Q: What does WC give for Zr2InZn (P4/mmm)?
A: The mean density of states in a window of roughly ±0.2 eV centred on E_F is 0.910 states/eV per atom and the Fermi-surface average of v_F is 2.733 10⁵ m/s.

Q: What does evGW0@r²SCAN give for InScGe2O7 (C2)?
A: The theoretical energy band gap is 5.44 eV.

Q: What does MACE-MPA-0 (machine-learned potential) give for ZnSrOTe (P6_3mc)?
A: The heat of formation is -1.71 eV per atom.

Q: What does evGW@r²SCAN give for SrBi2TiO6 (R3) (at 4 GPa)?
A: The theoretical energy band gap is 4.18 eV.

Task: estimate the MACE-MPA-0 (machine-learned potential) result for W4Rh (R-3m).
Answer: mean atomic volume 15.5 A^3/atom

Task: estimate the r²SCAN+rVV10 result for Sn3CuO4 (Amm2).
Answer: mean atomic volume 16.9 A^3/atom

Task: estimate the rVV10 result for PF3 (Ama2) (at 2 GPa) (remark: without LO-TO splitting).
Answer: highest-frequency Γ mode without LO–TO splitting 776 cm^-1

Task: estimate the PBEsol result for NiPdSb (F-43m).
Answer: mean atomic volume 16.8 A^3/atom

Q: What does LDA give for Ag2N2C2SO (Pm)?
A: The elastic-constant Debye temperature T_D is 133.6 K.

Task: estimate the MACE-MPA-0 (machine-learned potential) result for Ge3Si7 (R3m).
Answer: elastic stiffness constant C44 39.63 GPa, isotropic Poisson ratio (VRH) 0.265, Vickers hardness (empirical model) 6.869 GPa, longitudinal sound velocity v_l (polycrystalline) 6.622 km s⁻¹, isotropic aggregate V_S 3.744 km s⁻¹ and elastic-constant Debye temperature T_D 447.9 K

Q: What does HLE16 give for Ta2GaAlCa2O10 (C2)?
A: The mean clamped-ion dielectric constant is 3.711 and the static refractive index n(0) averaged over directions is 1.927.

Task: estimate the CAM-B3LYP result for LaFI2 (P63/mmc).
Answer: theoretical energy band gap 6.67 eV

Task: estimate the LDA result for PbS (P4/nmm).
Answer: minimum optical phonon frequency ω_min at the Γ point (imaginary modes negative) 59.14 cm^-1

Task: estimate the MACE-MPA-0 (machine-learned potential) result for PdPtSi (F-43m) (remark: without LO-TO splitting).
Answer: highest-frequency Γ mode without LO–TO splitting 296 cm^-1

Task: estimate the M06-SX result for AlB3P4 (Cm) (-0.8% biaxial strain in the (010) plane).
Answer: theoretical lowest direct band-gap energy E_dir 1.560 eV

Task: estimate the PBEsol result for Al3GaScN5 (Imm2).
Answer: static relative permittivity 10.0